[NiBr(H2O)5]+ (solvent: water), six-coordinate octahedral, total spin 1 by B3LYP-D4/C-PCM with no outer waters -> Ni–Br bond length 2.527 Å, shortest Ni–OH2 bond length 2.097 Å, longest Ni–O(H2O) bond 2.111 Å